Computed values

At the rMGGAC level, SrAg2S2 (space group I4/mmm) shows a conduction-band effective mass of 0.24 m_e.
At the BEEF-vdW level, VCu2 (space group Immm) shows a near-Fermi-level density of states (DOS, window half-width ≈ 0.2 eV) of 0.797 states/eV per atom and an avg. Fermi velocity vF of 2.532 10⁵ m/s.
According to MACE-MPA-0 (machine-learned potential), ordered In0.4Ga0.6P (space group Imm2) has a lowest optical phonon frequency at Γ (imaginary shown as negative) of 64.67 cm⁻¹.
At the SOGGA11 level, Lu6TeO12 (space group R-3) shows a mh* (harmonic average over directions) of 2.459 m_e.